compound	symmetry	case	method	remark	highest zone-center phonon [cm-1]
K4H2ClBr	P2/m	-3% biaxial strain in the (001) plane	PBEsol	without LO-TO splitting	637